Simulation summary

With DFT-r2SCAN, we obtain for Bi6 O15 P2 Zn1 [C2, No. 5] an elastic constant (C46) of 9.7 GPa.
Calculations on Al2 Fe2 Ir1 Rh1 Ti2 [P-4m2, No. 115] with DFT-r2SCAN yield an elastic constant (C11) of 408 GPa, an elastic constant (C12) of 125 GPa, an elastic constant (C13) of 130 GPa, an elastic constant (C33) of 404 GPa, an elastic constant (C44) of 141 GPa and an elastic constant (C66) of 137 GPa.